Simulation summary

| formula | space group | case | functional | remark | E_f [eV atom⁻¹] |
|---|---|---|---|---|---|
| Y5Sc3As2P6 | R-3m, no. 166 | - | DFT-PBEsol | - | -1.58 |
| AgMnSi | P4/nmm, no. 129 | - | OFR2 | doubtful: it includes the strain energy of another functional's geometry | -0.01 |
| La3NbO7 | Cmcm, no. 63 | - | MACE-MPA-0 (machine-learned potential) | - | -3.45 |
| TiSn3S6Se2 | C2, no. 5 | - | DFT-PBEsol | - | -0.57 |
| Cu2ZnSiSe2Te2 | C2 | - | PET-OMAD-S+D3(BJ) (machine-learned potential) | - | -0.17 |
| Mg4La2PtCd | Amm2 | - | DFT-r2SCAN | - | -0.46 |
| BaZnHgGa2 | Imm2, no. 44 | - | DFT-HSE06 | - | -0.38 |
| Fe5Ni4Si3 | Imm2, no. 44 | Imm2 ordered phase, 83% dissimilar pairs | DFT-HSE06 | doubtful: it includes the strain energy of another functional's geometry | -0.08 |